Calculated properties

With LAK, we obtain for monoclinic Ge$_8$SSe$_7$ (Pm) ((001) biaxial strain, ε = -3%) a reciprocal of the direction-averaged inverse hole effective mass of 0.261 mₑ.
With DFT (PBEsol), we obtain for cubic pyrochlore Ca$_2$Ta$_2$O$_7$ ((111) biaxial strain, ε = +0.75%) a reciprocal of the direction-averaged inverse hole effective mass of 1.587 mₑ, a strain energy of 1.321 meV per atom and an average of the two in-plane principal stresses (tension taken as positive) of 2.516 GPa.